Simulation summary

## WO2I2 in Pnma
r²SCAN+rVV10 results
density: 6.36 g/cm³
energy above competing phases: -29 meV/atom
cohesive energy: 4.75 eV/atom
states at Fermi level: 0.07 per eV per atom
experiment: WO2I2 (phase not stated): density 6.39 g/cm³

## Cu2CoSiS4 in I-42m
r2SCAN results
net moment: 0.00 μB/atom

## Cs4BeAs2 in No. 166
PBE results
volume: 44.4 Å³/atom

## Na4CdS3 in No. 44
GW (G0W0@r²SCAN) results
calculated band gap: 3.85 eV

## Cr3(BO3)2 in No. 12
r²SCAN+U results
density: 3.37 g/cm³
energy above competing phases: 152 meV/atom

## K2BaTl6 in No. 176
r2SCAN results
density: 7.87 g/cm³
cohesive energy: 2.06 eV/atom
states at Fermi level: 0.57 per eV per atom

## UMgPt2 in No. 225, no spin
r2SCAN results
density: 14.43 g/cm³
cohesive energy: 5.29 eV/atom
states at Fermi level: 1.896 per eV per atom

## Ruddlesden–Popper Cs2PbI2Cl2
DD-r²SCANH with spin-orbit coupling results
calculated band gap: 3.26 eV
experiment: optical gap 3.04 eV (direct, exciton absorption subtracted, UV-vis diffuse reflectance)

## NiMn2TiO6 in R3, transition: Curie
r²SCAN+rVV10 fit to orders, Monte Carlo results
Curie temperature by the fit to orders: 204 K

## Rb2KAu3P2 in R-3m
r²SCAN+rVV10 results
density: 6.42 g/cm³
energy above competing phases: 26 meV/atom
cohesive energy: 3.17 eV/atom

## Mn2NiBe in P4mm
r²SCAN+rVV10 results
net moment: 0.00 μB/atom

## MgFeInS4 in No. 74
r2SCAN results
volume: 20.4 Å³/atom

## LuHfPt4Sn2 in No. 194
r2SCAN results
density: 15.06 g/cm³
energy above competing phases: 77 meV/atom
cohesive energy: 5.93 eV/atom
states at Fermi level: 0.27 per eV per atom

## MnSbF8 in No. 65
r²SCAN+U+rVV10 results
energy of formation: -2.53 eV/atom

## NaMgBe3F9 in R3
r2SCAN results
density: 2.21 g/cm³
energy above competing phases: 30 meV/atom
cohesive energy: 5.07 eV/atom

## PdF2 in P21/c
r2SCAN results
net moment: 0.00 μB/atom